TASK run on vacancy on the Ga site near the interface of HfO2 and GaAs (110), GaAs side of interface 2, 5.0 Å in, lower GaAs (110) face against HfO2, 4 As first neighbours (remark: one site in one model; one charge is only metastable; the defect moves or rebonds away from this site; a broken-symmetry spin state; the same calculation in HSE06 missed its lab check) finished: transition level above valence band of GaAs (0/-1) = -0.16 eV